Calculations on a neutral Ag vacancy (V_Ag) in SnZnCuAgTe4 in I-4 with r²SCAN+rVV10 yield a vacancy-induced change in total magnetic moment of 0.00 μB.

With r²SCAN, against HSE06's band edges, we obtain for interstitial Zn in Al2SnO4 in Ama2 a donor ionisation energy (EC − ED) of 1.81 eV, an acceptor level above the VBM of 3.97 eV and a depth of the defect's deepest level from the nearer band edge of 1.81 eV.